optPBE-vdW run on trirutile LiNbWO6, (1 0 0) surface plane, 9.4 Å thick film finished: valence band maximum below the vacuum level = 7.88 eV
r²SCAN run on In2Al3P2As3 (space group C2), (1 0 0) surface plane, 18.2 Å thick film finished: valence band maximum below the vacuum level = 4.89 eV
DFT-LDA run on GaAlP2 (space group R-3m), (11-20) surface, 7.7 Å film finished: valence band maximum below the vacuum level = 5.33 eV
r2SCAN+D3(BJ) run on VSn3SSe7 (space group Pm), isolated sheet, thickness of 2 layers finished: valence band maximum below the vacuum level = 5.92 eV
GGA-PBEsol run on Ba3CrN3 (space group P63/m), (0001) surface, 5.4 Å film finished: valence band maximum below the vacuum level = 1.96 eV
HSE run on CoAsTe (space group P213), (0 0 1) surface plane, 14.8 Å thick film finished: valence band maximum below the vacuum level = 5.38 eV
HSE run on scheelite rubidium perrhenate, (0 0 1) surface plane, 13.0 Å thick film finished: valence band maximum below the vacuum level = 8.68 eV
revTPSS run on Ge2STe (space group R3m), (11-20) surface plane, 4.0 Å thick film finished: valence band maximum below the vacuum level = 4.91 eV
r²SCAN run on Li2O (lithium oxide) (space group P42/mnm), (1 1 0) surface plane, 9.1 Å thick film finished: valence band maximum below the vacuum level = 3.32 eV
HSE03 run on Ni2Ge3O8 (space group C2/m), (1 1 0) surface plane, 9.8 Å thick film finished: valence band maximum below the vacuum level = 7.57 eV
r²SCAN run on Cs3BP2 (space group C2/c), (110) surface, 13.2 Å film finished: valence band maximum below the vacuum level = 2.48 eV
HISS+SOC run on SnSi3 (space group Pmmn), (1 0 0) surface plane, 12.1 Å thick hydrogen-passivated film finished: valence band maximum below the vacuum level = 5.21 eV
r²SCAN run on Mg2ZnO3 (space group Cmc21), (1 1 0) surface plane, 9.8 Å thick film finished: valence band maximum below the vacuum level = 6.10 eV
HISS+SOC run on CaLaAgTe3 (space group P21/m), (0 1 0) surface plane, 6.5 Å thick film finished: valence band maximum below the vacuum level = 4.99 eV
r²SCAN run on Hf2ZrS4Se2 (space group C2), isolated sheet, thickness of 2 layers finished: valence band maximum below the vacuum level = 6.38 eV
HSE12 run on Hf2Sn2PtSe10, sheet finished: valence band maximum below the vacuum level = 6.47 eV
HSE run on AgTaO3 (silver tantalate) (space group P4/mbm), (1 0 1) surface plane, 4.8 Å thick film (remark: doubtful: the cells may differ in a second way, such as a distortion that only some of them made, so their differences needn't come from the stated change) finished: valence band maximum below the vacuum level = 7.01 eV
GGA-PBEsol run on monoclinic wolframite scandium niobate, (0 1 0) surface plane, 11.3 Å thick film finished: valence band maximum below the vacuum level = 7.08 eV
DFT-LDA run on Tl2Cu2ZrS4 (space group C2/m), (010) surface, 5.6 Å film finished: valence band maximum below the vacuum level = 4.85 eV
HSE run on K2TlVSe4 (space group I-42m), (0 0 1) surface plane, 19.1 Å thick film finished: valence band maximum below the vacuum level = 5.88 eV
GGA-PBEsol run on Mg2Cd3Te5 (space group Imm2), (100) surface, 6.9 Å film finished: valence band maximum below the vacuum level = 5.45 eV
HISS+SOC run on RbSr2BiO5 (space group Immm), (1 0 0) surface plane, 6.3 Å thick film finished: valence band maximum below the vacuum level = 5.72 eV
mTASK run on CaAl2Te4 (space group I422), (1 0 0) surface plane, 4.0 Å thick film finished: valence band maximum below the vacuum level = 5.82 eV
HSE run on CaO3 (space group Aea2), (1 0 0) surface plane, 11.3 Å thick film finished: valence band maximum below the vacuum level = 5.82 eV